Calculated properties

TM gives ZrSnO$_4$ in I$\bar{4}$m2 (ε$_{biax}$ = +0.8% in the (001) plane) a V/N of 14.4 A^3/atom.

rMS-RPBEl gives Sc$_2$IrAg in P4/mmm a V/N of 18.2 A^3/atom.